r2SCAN+rVV10 run on Ba3Bi2 [P-3m1], at 300 kelvin finished: 50% quantile of the κ_L-weighted phonon frequency distribution = 25 cm⁻¹, 90% quantile of the κ_L-weighted phonon frequency distribution = 63 cm⁻¹
r2SCAN meta-GGA run on SrRuVO6 [P3], at 300 K finished: 50% quantile of the κ_L-weighted phonon frequency distribution = 61 cm⁻¹, 90% quantile of the κ_L-weighted phonon frequency distribution = 158 cm⁻¹
r2SCAN meta-GGA run on NaZnAs [P4/nmm], at 300 kelvin finished: 50% quantile of the κ_L-weighted phonon frequency distribution = 63 cm⁻¹, 90% quantile of the κ_L-weighted phonon frequency distribution = 152 cm⁻¹
r2SCAN meta-GGA run on Sc2WO6 [P321], at 300 K finished: 50% quantile of the κ_L-weighted phonon frequency distribution = 53 cm⁻¹, 90% quantile of the κ_L-weighted phonon frequency distribution = 130 cm⁻¹
r2SCAN meta-GGA run on NaYbSiO4 [Pnma], at 600 K finished: 50% quantile of the κ_L-weighted phonon frequency distribution = 58 cm⁻¹, 90% quantile of the κ_L-weighted phonon frequency distribution = 173 cm⁻¹
r2SCAN+U run on ilmenite-type manganese metagermanate [R-3], at 600 kelvin finished: 50% quantile of the κ_L-weighted phonon frequency distribution = 78 cm⁻¹, 90% quantile of the κ_L-weighted phonon frequency distribution = 224 cm⁻¹
r2SCAN meta-GGA run on RuO(PO4) [C2/c], at 300 kelvin finished: 50% quantile of the κ_L-weighted phonon frequency distribution = 74 cm⁻¹, 90% quantile of the κ_L-weighted phonon frequency distribution = 319 cm⁻¹
r2SCAN+U run on Na2Ni(SeO4)2·2H2O [P-1], at 300 kelvin finished: 50% quantile of the κ_L-weighted phonon frequency distribution = 59 cm⁻¹, 90% quantile of the κ_L-weighted phonon frequency distribution = 143 cm⁻¹